formula; space group; case; method; result
TaWGeSi₃; P4mm, #99; +1.6% biaxial strain parallel to (100), zero out-of-plane strain; PBEsol; lowest optical-branch frequency at the BZ center (negative for an imaginary mode) 130.0 1/cm
ordered VW₀.₅Mo₀.₅; Fm-3m, #225; -; PBEsol; lowest optical-branch frequency at the BZ center (negative for an imaginary mode) 193.4 1/cm
Sc₂In₂YN₅; R-3m, #166; -; PET-OMAD-S (machine-learned potential); "lowest optical-branch frequency at the BZ center (negative for an imaginary mode) 82.56 1/cm; κ_l,avg (300 K) 7.560 W/m-K; lattice thermal conductivity perpendicular to the c axis at 300 K 8.096 W/m-K; c-axis lattice thermal conductivity at 300 K 6.488 W/m-K; κ_l,avg (300 K, no isotope scattering) 7.564 W/m-K"
Cd2HgSe3; Imm2; -; Stillinger-Weber (force field); lowest optical-branch frequency at the BZ center (negative for an imaginary mode) 69.04 1/cm
LiCuGa2Se4; I-4; -; PBEsol; lowest optical-branch frequency at the BZ center (negative for an imaginary mode) 63.10 1/cm
Ba5In; P4/mmm; -; r2SCAN; lowest optical-branch frequency at the BZ center (negative for an imaginary mode) 19.88 1/cm
TiGaAl2; I4/mmm; -; PBEsol; "lowest optical-branch frequency at the BZ center (negative for an imaginary mode) 138.9 1/cm; phonon resistivity ρ_ph perpendicular to c at T = 300 K 9.656 μΩ-cm; ρ_c (phonon-limited, 300 K) 11.19 μΩ-cm; electron-phonon coupling constant λ 0.176; electronic mean free path at T = 300 K 14.70 nm"
Ga2Al2BAs5; R3m; +1.5% biaxial strain in the (10-10) plane, other dimensions held; PET-OMat-S+D3(BJ) (machine-learned potential); lowest optical-branch frequency at the BZ center (negative for an imaginary mode) 44.18 1/cm
Ba₄BiTaO₈; Cmmm, #65; -; PBEsol; "lowest optical-branch frequency at the BZ center (negative for an imaginary mode) -109.5 1/cm; mean electronic dielectric constant ε_∞ 5.010; mean long-wavelength refractive index 2.238"
In3GaBi4; I-42m; -; PBEsol; lowest optical-branch frequency at the BZ center (negative for an imaginary mode) 20.52 1/cm
AlBAs2; R3m; -1% uniaxial strain along [1-100]; CHGNet 0.3.0 (machine-learned potential); lowest optical-branch frequency at the BZ center (negative for an imaginary mode) 57.72 1/cm
Mg₂NiN₂; C2/m, #12; -; PBEsol; lowest optical-branch frequency at the BZ center (negative for an imaginary mode) 138.4 1/cm
ScTeH; P-6m2, #187; -; PBE0; lowest optical-branch frequency at the BZ center (negative for an imaginary mode) 212.4 1/cm
Pd3In; Pm-3m; +2% uniaxial strain along [001], other dimensions held; PBEsol; lowest optical-branch frequency at the BZ center (negative for an imaginary mode) 115.6 1/cm
β-cristobalite aluminium orthophosphate; -; -; PBE0-1/3; lowest optical-branch frequency at the BZ center (negative for an imaginary mode) -69.08 1/cm
Ag₂HgSiS₂Se₂; C2, #5; -; r2SCAN; lowest optical-branch frequency at the BZ center (negative for an imaginary mode) 22.81 1/cm
MgScCu₂Ga₂; P-3m1, #164; -; PET-OMAD-S (machine-learned potential); lowest optical-branch frequency at the BZ center (negative for an imaginary mode) 60.12 1/cm
B19 WIr; -; ε_biax = -0.75% in the (010) plane; HSE06; lowest optical-branch frequency at the BZ center (negative for an imaginary mode) 76.56 1/cm
PdAuIn₂; P4/mmm, #123; pressure: 10 GPa; MACE-MPA-0 (machine-learned potential); lowest optical-branch frequency at the BZ center (negative for an imaginary mode) 70.07 1/cm
CaMo₂O₄; I4₁/amd, #141; under uniaxial strain of +3.6% in the [100] direction, other dimensions fixed; PBEsol; lowest optical-branch frequency at the BZ center (negative for an imaginary mode) -311.2 1/cm
YNiHgGe₂; I-4m2, #119; ε_biax = +2.25% in the (001) plane; MACE-MPA-0 (machine-learned potential); lowest optical-branch frequency at the BZ center (negative for an imaginary mode) -56.48 1/cm
NbPd₂; Immm, #71; -; PET-MAD-S 1.6 (machine-learned potential); lowest optical-branch frequency at the BZ center (negative for an imaginary mode) 135.2 1/cm
Bi₂ScAlO₆; R3, #146; ε_biax = -0.75% in the (0001) plane; r2SCAN; "lowest optical-branch frequency at the BZ center (negative for an imaginary mode) 77.77 1/cm; mean electronic dielectric constant ε_∞ 5.531; mean long-wavelength refractive index 2.352; extraordinary minus ordinary refractive index -0.060"
CdGa₂GeAs₄; I-42m, #121; -; PBEsol; lowest optical-branch frequency at the BZ center (negative for an imaginary mode) 55.67 1/cm
Na₂CdSTe; P3m1, #156; -; MACE-MPA-0 (machine-learned potential); lowest optical-branch frequency at the BZ center (negative for an imaginary mode) 67.92 1/cm
CuAl2-type iron digermanide; -; -2.4% axial strain in the [001] direction; PBEsol; lowest optical-branch frequency at the BZ center (negative for an imaginary mode) 151.4 1/cm
cubic tungstia; -; +3.6% biaxial strain parallel to (111), zero out-of-plane strain; PBEsol+SOC; lowest optical-branch frequency at the BZ center (negative for an imaginary mode) -388.9 1/cm
A15 trichromium silicide; -; ε_biax = -1.2% in the (001) plane; HSE06; lowest optical-branch frequency at the BZ center (negative for an imaginary mode) 225.6 1/cm
Ni₂S; Cmcm, #63; lattice parameters set to Ni₂Se values; r²SCAN+rVV10; lowest optical-branch frequency at the BZ center (negative for an imaginary mode) 124.3 1/cm
MgMoCl₆; R-3, #148; -; HSE06; lowest optical-branch frequency at the BZ center (negative for an imaginary mode) 94.54 1/cm
ordered Sr₀.₅Ca₀.₅BiO₃; R3, #146; -; r2SCAN; "lowest optical-branch frequency at the BZ center (negative for an imaginary mode) 87.82 1/cm; mean electronic dielectric constant ε_∞ 4.575; mean long-wavelength refractive index 2.139; extraordinary minus ordinary refractive index 0.025"
Hf₃Sc₂Zn; P4/mmm, #123; -; PBEsol; lowest optical-branch frequency at the BZ center (negative for an imaginary mode) 52.87 1/cm